compound, space group, system, theory, volume [Å³ per atom]
Pb3Cu3Se5Te, P3m1, -, SevenNet-l3i5 (machine-learned potential), 23.8
SnTe2, R-3m, -, rev-vdW-DF2, 31.5
AgCaTeF, P4/nmm, +1% uniaxial strain along [001], GGA-PBEsol, 20.1
CaK2Se2, P-3m1, +0.8% biaxial strain in the (10-10) plane, r²SCAN, 31.8